Crystal; System; Theory; Remark; Result
amorphous 2:1:1 indium-gallium-zinc oxide; "O atom (bonded to 2 In and 1 Ga; 3.22 Å from the defect) at an O vacancy with one H 2.9 Å away (charge -1; as H on metal; the missing O was bonded to 2 In, 1 Ga and 1 Zn; the metals nearest to the vacant site are Ga at 1.6 Å, In at 1.9 Å, Zn at 2.3 Å, In at 2.3 Å and Zn at 3.0 Å)"; LAK on r2SCAN geometries; "such values missed their lab check; a learned potential made the glass; it may ionize in a larger cell; metals trap two of the electrons, and in HSE06 such forms are almost never as stable as charge +1"; ¹⁷O quadrupole coupling constant (C_Q) 4.59 MHz
amorphous In-Ga-O with In:Ga = 1:2; "O atom (bonded to 3 Ga; 3.18 Å from the defect) at an O vacancy with one H 2.7 Å away (charge -1; as H on metal; the missing O was bonded to 1 In and 2 Ga; the metals nearest to the vacant site are Ga at 0.8 Å, In at 2.3 Å, Ga at 2.8 Å, Ga at 3.2 Å and Ga at 3.5 Å)"; DFT-r2SCAN; "such values missed their lab check; a learned potential made the glass; metals trap two of the electrons, and in HSE06 such forms are almost never as stable as charge +1"; "¹⁷O quadrupole coupling constant (C_Q) 5.61 MHz; quadrupolar asymmetry parameter η_Q 0.17"
amorphous InGaZnO4 cooled from the melt at 270 K/ps; "O atom (bonded to 1 In, 1 Ga and 2 Zn; 3.82 Å from the defect) at interstitial H (charge +1; as a hydroxyl; nearest metals Ga at 2.4 Å, Zn at 2.5 Å, Ga at 3.2 Å, Ga at 3.3 Å and In at 3.4 Å)"; DFT-r2SCAN; "such values missed their lab check; a learned potential made the glass"; "¹⁷O quadrupole coupling constant (C_Q) 2.44 MHz; quadrupolar asymmetry parameter η_Q 0.77"
amorphous In-Ga-Zn oxide (In:Ga:Zn = 10:1:1); "O atom (bonded to 3 In and 1 Zn; to 4 In without the defect; 3.87 Å from the defect) at interstitial H (charge +1; as a hydroxyl; nearest metals Zn at 2.5 Å, In at 2.8 Å, In at 2.9 Å, In at 2.9 Å and In at 3.0 Å)"; HSE06 on r2SCAN geometries; "such values missed their lab check; a learned potential made the glass"; ¹⁷O quadrupole coupling constant (C_Q) -2.41 MHz